Computed values

Task: estimate the r2SCAN+rVV10 result for ordered Hf0.5Zr0.5S3 in Pm.
Answer: gap slope with pressure -26.5 meV/GPa, calculated gap slope with log volume 1.02 eV and hydrostatic bulk modulus 38.7 GPa

Q: What does r2SCAN+U give for F6FeNaRb2 in Fm-3m?
A: The gap slope with pressure is -5.0 meV/GPa, the calculated gap slope with log volume is 0.24 eV, the calculated least direct gap slope with log volume is 0.24 eV, the log moment slope with log volume is 0.00 and the hydrostatic bulk modulus is 47.8 GPa.

Task: estimate the r2SCAN+rVV10 result for Se5SnSr4 in I4.
Answer: gap slope with pressure -112 meV/GPa, calculated gap slope with log volume 5.04 eV, calculated least direct gap slope with log volume 3.87 eV and hydrostatic bulk modulus 44.9 GPa

Q: What does r2SCAN+U give for NiO4Te in Imma?
A: The gap slope with pressure is -7.5 meV/GPa, the calculated gap slope with log volume is 0.59 eV, the calculated least direct gap slope with log volume is 0.59 eV, the log moment slope with log volume is -0.03 and the hydrostatic bulk modulus is 78.4 GPa.